rev-vdW-DF2 run on atomic H adsorbed on Ru(10-15) precovered with 2.4 Me-amd per nm², 1.69 nm² cell, Me-amd: N,N'-dimethylacetamidinate finished: shortest bond from adsorbate H to surface Ru = 1.89 Å